Within DFT-PBE, NbP (space group I41md) is found to have an atomic volume of 16 Å³ per atom.
orthorhombic Cd3Zn3S5Se (space group Pmm2, No. 25) (at a pressure of 8 GPa) was studied in DFT-PBEsol, where its atomic volume equals 17 Å³ per atom.
Within DFT-PBEsol, monoclinic Cs4LiAgV2O8 (space group Cm, No. 8) (+3% uniaxial strain parallel to [100]) is found to have an atomic volume of 20 Å³ per atom.
monoclinic HfTaNb2N4 (space group P2/m, No. 10) (at a pressure of 10 GPa) was studied in PET-OMat-S (machine-learned potential), where its atomic volume equals 11 Å³ per atom.